tetragonal Ca1 Cs1 F2 H1 in P4/mmm, no. 123 / r2SCAN / r2SCAN band gap before spin-orbit correction: 4.91 eV